DFT results

crystalline InF3 (R-3c), etch reaction InF3(s) + 3 CH4(g) → In(CH3)3(g) + 3 HF(g) by r2SCAN+rVV10 => ΔE_rxn per atom removed (overall reaction) 6.40 eV
the aqueous cleavage of the Si-H bond of SiH2(SiH3)-H (a cluster model of silicon) by HF, 3 further explicit waters, etchant at 1 mol/L, direct path with no adduct by PBE0-D3(BJ)/SMD//B3LYP-D4 (remark: this method missed its lab check) => ΔG‡ at 25 °C (maximum rise in G from the reactants or any prior minimum) 85.9 kJ/mol, lg(k/s⁻¹) per bond from Eyring theory at 25 °C and c(etchant) = 1 mol/L -2.2
a single Ag adatom on monolayer MoS2 by transition-state theory on rev-vdW-DF2 with r2SCAN+rVV10's prefactor (remark: the same calculation in r2SCAN+rVV10 missed its lab check on barriers; only a scale, as the barrier is under 3 kT) => site-to-site jump frequency per path along the easiest direction at 25 °C 9e+10 s⁻¹, site-to-site jump frequency per path along the easiest direction at 100 °C 1.4e+11 s⁻¹, site-to-site jump frequency per path along the easiest direction at 250 °C 2.4e+11 s⁻¹, site-to-site jump frequency per path along the easiest direction at 400 °C 3.2e+11 s⁻¹
oxygen atom occupying an interstitial hole at the Σ3 (112)[1-10] symmetric tilt CSL boundary in CsCl-structure RhAl, solute concentration at the boundary of 1 atom/0.87 nm² by DFT (r2SCAN) (remark: not checked against measurements) => Δ(2γ_int) per solute atom in the Rice-Wang model, solute at its most stable site on either fracture surface (negative = embrittling) -1.62 eV, ΔW_sep per unit area with the solute on its preferred fracture surface, at the most stable site -0.30 J/m^2, ΔE_seg,surf vs interstitial site in bulk RhAl, most stable site on either fracture surface, negative if bound -3.35 eV
adsorbate-free In2O3(111) in the bixbyite structure, Cl atom (in ClMoO2; bonded to Mo) of reacted MoO2Cl2 (split into ClMoO2 (on In and O) and Cl (on In)), areal coverage of 0.56 per square nanometer by HSE06 ΔSCF on r2SCAN+rVV10 geometries (remark: not checked against measurements; other products may be lower) => Cl 2p3/2 core-level shift with respect to Mo-bound Cl in gaseous MoO2Cl2 -1.28 eV
clean (100)-oriented TiN surface, reaction Hf(OiPr)4 → Hf(OiPr)3* + OiPr* (Hf(OiPr)4 = tetraisopropoxohafnium), 1.78 nm² supercell, gas pressure 10 Pa by transition-state theory on optB88-vdW//r2SCAN+rVV10 (remark: r2SCAN+rVV10 missed its lab check on sticking probabilities; with estimated vibrations) => log10(k/s⁻¹) from the adsorbed state at 250 °C -5.1
PH3 on an initially clean (010) face of NiSi, orthorhombic Pnma cell, shortest axis b, intact molecule, surface coverage 0.89 nm^-2 by RPBE (remark: the thin slab distorts; the surface is metastable, as it has a lower form; at best metastable, as a reacted form is lower in r2SCAN+rVV10) => shortest P-Ni bond length between adsorbate and surface 2.23 angstrom
Cl-terminated Ge(111), reaction SiH2(g) + Cl* → SiH2Cl* (insertion in a surface bond) at a surface Ge atom, surface cell area 1.25 nm² by r2SCAN+rVV10 (remark: not checked against measurements; a barrierless path may exist; other bonds change too; the products lie above the transition state; the saddle covers only part of the step) => ΔE‡ (from the start of the path) 1.23 eV
a single Ir adatom on Ir(111) with Pd in a quarter of its top layer by DFT-PBEsol (remark: not checked against measurements; the added element's arrangement is assumed) => hopping barrier along the easiest diffusion direction 1.297 eV, E_a (exchange mechanism, adatom with surface atom) 1.662 eV
free-standing Hf0.5Zr0.5O2 slab (parent phase: monoclinic P21/c, orientation: (110), cation layers: 3), alternating Hf and Zr planes, bare surfaces by r2SCAN+rVV10 (remark: not checked against measurements; it may have no barrier to the lower form; only metastable) => diagonal component of the surface stress tensor along the 5.27 Å cell edge (tension positive) -0.20 N/m, in-plane surface stress normal to the 5.27 Å lattice vector (positive = tensile) 4.47 N/m, unsigned shear surface stress along the cell's 5.27 Å side 0.22 N/m
parallel-stacked 5-layer WSe2 with an AbA BcB AbA BcB AbA sequence, stacking written from the bottom layer up, anion sites capitalized by optB86b-vdW (remark: not checked against measurements) => valence band maximum with respect to the top-surface vacuum level -5.021 eV, E_CBM − E_vac (top side) -3.933 eV
Mg-doped polar orthorhombic HfO2 (Pca2₁) with Mg on 3.12% of cation sites and charge-compensating vacancies on 1.56% of O sites, (111)-oriented film at -2% epitaxial strain, biaxial, one Hf31MgO63 special quasirandom structure, uniform switching in which polar layers become spacers and vice versa by r2SCAN+rVV10 => average anion displacement during polarization switching, measured against the cations 0.574 angstrom, effective anion charge averaged over the switching path -1.95 e
a parallel bilayer of WS2 sliding from AbA BcB to AbA CaC stacking, under a vertical pressure of 1 GPa, sites lettered from the bottom, anions in capitals by DFT (LDA) (remark: the same calculation in r2SCAN+rVV10 missed its lab check) => shear soliton width (Frenkel-Kontorova model) 3.32 nm
a-SiO2 terminated by OH at an areal density of 4.1 nm⁻², band of the bend of OH bonded to Si (the highest in wavenumber of 3 such; one mode per cell) at the reacting site before the step O-H* + Si(nPr)(OMe)3 → O-Si(nPr)(OMe)2* + MeOH, 1.5 nm² supercell by DFT-PBEsol (remark: such values missed their lab check in r2SCAN+rVV10; one small patch, and a learned potential made the glass) => wave number (harmonic) 1151 1/cm
bare Mo(110), C atom (bonded to 3 F and C; C-F 1.33 to 1.38 Å, C-C 1.50 Å) of intact adsorbed hexafluoroacetylacetone (enol), coverage 0.89 per nm² by r2SCAN on r2SCAN+rVV10 geometries => net Bader charge of the carbon atom in the ground state 1.79 e, Bader charge on C in the core-hole state, including the charge of the hole 0.75 e, core-hole-induced increase in the adsorbate's Bader electron count (overestimates CT) 0.67
ordered Sc0.125Al0.875N (Cm, monoclinic), As_N, ordered alloy, 2a site coordinated by 4 Al at an average distance of 1.94 Å, under the growth conditions most favorable for this defect, Δμ_As = 0 eV and Δμ_N = -1.17 eV relative to the elemental phases by r2SCAN with HSE06 band edges (remark: an unsure finite-size correction; the host itself is unstable; the chemical potentials are unsure; not checked against measurements) => formation energy in the +6 charge state with the Fermi level at the valence band maximum -1.35 eV